1. Ba₄I₂PdSe in #10, neutral palladium self-interstitial (Pdᵢ), 32-atom simulation cell: r2SCAN meta-GGA largest shift of a host atom 0.476 Å
2. SrBiAs in Cmcm, neutral As-on-Bi antisite, 30-atom cell: r2SCAN meta-GGA (remark: doubtful: the cells may differ in a second way, such as a distortion that only some of them made, so their differences needn't come from the stated change) largest shift of a host atom 0.293 Å
3. CoO₆RaTe in #149, neutral copper interstitial (Cuᵢ), 27-atom simulation cell: r2SCAN meta-GGA largest shift of a host atom 0.231 Å
4. 1T-PtSe2 in P-3m1, neutral N interstitial, 27-atom cell: r²SCAN+D3(BJ) largest shift of a host atom 0.530 Å
5. CaPtPdAl2 in P4/nmm, neutral Ca interstitial, 30-atom cell: r2SCAN meta-GGA largest shift of a host atom 2.396 Å
6. HfMoSi in Pnma, neutral C interstitial, 24-atom cell: r2SCAN meta-GGA largest shift of a host atom 0.201 Å
7. Pt₃B (platinum boride) in #17, neutral hydrogen interstitial (Hᵢ), 32-atom simulation cell: r2SCAN meta-GGA largest shift of a host atom 0.090 Å
8. ordered Ge₃.₅Si₃.₅C in #8, neutral germanium vacancy (V_Ge) (site 3 of 7), 32-atom simulation cell: r2SCAN meta-GGA largest shift of a host atom 1.996 Å